DFT results

r2SCAN+rVV10 run on AgTe5(0 1 1) surface [Cmcm, orthorhombic] finished: surface energy per unit area = 0.36 J m⁻²
r²SCAN run on A15 triniobium germanide(3 1 0) surface [Pm-3n, cubic] finished: surface energy per unit area = 2.16 J m⁻²
r²SCAN run on clinopyroxene FeCaSi2O6(1 1 -1) surface finished: surface energy per unit area = 1.11 J m⁻²
r2SCAN+rVV10 run on selenium monoiodide (Se2I2) [Aea2, orthorhombic], (1 0 2) surface finished: surface energy per unit area = 0.20 J m⁻²
r2SCAN+rVV10 run on In2GeTe [I-42d], (102) surface finished: surface energy per unit area = 0.60 J m⁻²
r²SCAN run on EuSnI4 [P21], (001) surface (remark: perhaps lowered by a distortion) finished: surface energy per unit area = 0.17 J m⁻²
r²SCAN run on Zn3Co(10-10) surface [P63/mmc, hexagonal] finished: surface energy per unit area = 1.09 J m⁻²
r²SCAN run on scheelite-type potassium tetraoxotechnetate(VII), (1 1 4) surface finished: surface energy per unit area = 0.23 J m⁻²
r²SCAN run on Sr3As4 [Fdd2], (101) surface finished: surface energy per unit area = 0.57 J m⁻²
r²SCAN run on Sr6BiAlB6O18(4-3-11) surface [R-3, rhombohedral] finished: surface energy per unit area = 1.06 J m⁻²
r²SCAN run on titanium diphosphide (TiP2) [Pnma, orthorhombic], (0 1 1) surface finished: surface energy per unit area = 1.20 J m⁻²
r²SCAN run on Cd3SiO5 [P-43m], (111) surface finished: surface energy per unit area = 0.79 J m⁻²
r2SCAN+rVV10 run on OsNdBr(0001) surface [P-3m1, trigonal] finished: surface energy per unit area = 0.11 J m⁻²
r²SCAN run on RhMgSb(1 0 0) surface [F-43m, cubic] finished: surface energy per unit area = 1.21 J m⁻²
r²SCAN run on BaCa2Ti2O7 [I4/mmm], (101) surface finished: surface energy per unit area = 1.09 J m⁻²
r²SCAN run on Ga7InAs8(3 3 1) surface [F-43m, cubic] (remark: may be polar) finished: surface energy per unit area = 0.87 J m⁻²